cubic Ba2BiSbO6 (Fm-3m) by HSE06 hybrid DFT -> calculated band gap 2.72 eV
cubic Ta12W12Os5Au3 (Im-3), (211) facet by r2SCAN meta-GGA -> surface energy 3.09 J/m2
V3Mn3C (Fd-3m), double counting: fixed, bands: r2scan, kelvin: 600 by r²SCAN+DMFT at 600 K with a fixed double counting, paramagnetic -> paramagnet's gap by DMFT 0.0 eV, mass enhancement by DMFT 1.38, electronic heat capacity coefficient γ by DMFT, per formula unit 36.7 mJ/(mol K²), paramagnet's largest lasting local moment along one axis by DMFT 0.45 μB, largest instantaneous local moment along one axis by DMFT 2.00 μB
orthorhombic Ti3VO8 (C222) by r²SCAN+U (remark: the magnetic order is undecided) -> net moment 0.08 μB/atom
Zr2Bi (I4/mmm) by r2SCAN meta-GGA -> energy of formation -0.42 eV/atom
CaAgCoF6 (P21/c) by r²SCAN+U (remark: the magnetic order is undecided) -> net moment 0.00 μB/atom
hexagonal La5RuSn3 (P6_3/mcm) by r2SCAN meta-GGA (remark: the crystal is unstable) -> energy given off on taking up H2 2.05 eV per molecule
Ni2ZnAs2 (P-6m2) by r²SCAN+rVV10 -> volume 14.4 Å³/atom
monoclinic Cu6Tc5O16 (C2) by r²SCAN+U+rVV10 -> shear modulus 28 GPa, Young's modulus 70 GPa
Y4Co3RuO14 (R-3m) by r²SCAN+U -> shear modulus 109 GPa, Young's modulus 278 GPa
cubic NaLaV2O6 (Fm-3m), double counting: following, bands: r2scan, kelvin: 600 by r²SCAN+DMFT at 600 K, paramagnetic -> paramagnet's gap by DMFT 0.0 eV, paramagnet's largest lasting local moment along one axis by DMFT 0.30 μB, largest instantaneous local moment along one axis by DMFT 1.55 μB
triclinic ordered MnSn0.5Ge0.5 (P1) by r2SCAN meta-GGA (remark: the magnetic order is undecided) -> largest atomic moment 3.55 μB, magnetisation 1.05 T, size of the spin polarisation at Fermi level 15 %, lead of parallel spins over the best other order 0.0 meV per magnetic atom
cubic Y2V2O7 (Fd-3m), bands: r2scan, kelvin: 600 by r²SCAN+DMFT on the frontier bands at 600 K -> instantaneous local moment along one axis by DMFT on the frontier bands 1 μB
monoclinic LiGd4H3Br8 (Pm) by r2SCAN meta-GGA -> volume 23.5 Å³/atom
triclinic Al2Ge2O7 (P-1) by r2SCAN meta-GGA -> density 5.16 g/cm³, energy above competing phases 38 meV/atom, cohesive energy 5.63 eV/atom
Fe3MoO6 (R3) by r²SCAN+U -> bulk modulus 210 GPa
monoclinic Sn3Se5 (C2/m) by r²SCAN+rVV10 -> volume 27.0 Å³/atom
trigonal ordered Hf0.25Zr0.25Ti0.5Mn2 (P3m1) by r2SCAN meta-GGA -> largest atomic moment 3.14 μB, magnetisation 0.00 T, size of the spin polarisation at Fermi level 0.00 %
orthorhombic Sc3TiN4 (Cmmm) by r2SCAN meta-GGA -> energy of formation -2.12 eV/atom
triclinic ordered ScSn0.5Si0.5Se3 (P-1) by r²SCAN+rVV10 -> calculated band gap 1.52 eV
monoclinic CaPb(CO3)2 (P2_1/c) by r2SCAN meta-GGA -> volume 13.2 Å³/atom
cubic ZnS by r2SCAN meta-GGA -> net moment 0.00 μB/atom
monoclinic BaLa5Ga3 (P2_1/m) by r2SCAN meta-GGA -> energy of formation -0.47 eV/atom
orthorhombic Ni2TiS4 (Imma) by r2SCAN meta-GGA -> net moment 0.01 μB/atom